{"compound": "AlGaNAs(11-20) surface", "space_group": "#156", "system": "7.0 Å thin film", "method": "PET-OMat-S (machine-learned potential)", "surface formation energy [J/m²]": -0.03}
{"compound": "InCuAu(001) surface", "space_group": "#63", "system": "11.3 Å thin film", "method": "DFT (PBE)", "surface formation energy [J/m²]": 0.76}
{"compound": "SnPb4Se5(100) surface", "space_group": "#139", "system": "6.4 Å thin film", "method": "PET-OMat-S (machine-learned potential)", "surface formation energy [J/m²]": 0.46}
{"compound": "Zn2SSe", "space_group": "Pmc21", "system": "(010) surface, 6.7 Å film", "method": "Stillinger-Weber (force field)", "surface formation energy [J/m²]": 0.86}
{"compound": "θ-Al2O3(100) surface", "system": "11.6 Å thin film", "observed": "Al2O3 (phase not stated): mean surface energy = 0.9 J/m²", "method": "rigid-ion Morse (force field)", "surface formation energy [J/m²]": 1.72}
{"compound": "CaBe2Ge2-type Ni2ThP2(100) surface", "system": "4.1 Å thin film", "method": "DFT (PBEsol)", "surface formation energy [J/m²]": 1.36}
{"compound": "FeHfSe(110) surface", "space_group": "#216", "system": "4.1 Å thin film", "method": "PET-OMAD-S (machine-learned potential)", "surface formation energy [J/m²]": 1.37}
{"compound": "YGe3(001) surface", "space_group": "#63", "system": "3.9 Å thin film", "method": "PET-OMAD-S (machine-learned potential)", "surface formation energy [J/m²]": 0.98}